Zr2Ni2P3 in P-1, triclinic, palladium on the nickel site (site 1 of 2), 1 in 8 by GGA-PBEsol → substitution energy 0.51 eV